{"formula": "OsNiSi", "sg": "P-62m", "xc": "r2SCAN", "volume per atom [Å³ per atom]": 12.4}
{"formula": "CCTO (Ti4Cu3CaO12)", "xc": "r2SCAN", "current spin polarization along the optimal direction [%]": 0.0, "max. AM spin splitting [eV]": 0.00, "mean altermagnetic spin-splitting energy ⟨ΔE⟩ [eV]": 0.000}
{"formula": "rosiaite-type PbSb2O6", "xc": "HSE06", "calculated Eg^dir [eV]": 3.75}
{"formula": "HgTl4TeSe2", "sg": "Ibam", "xc": "HSE06", "calculated Eg^dir [eV]": 0.64}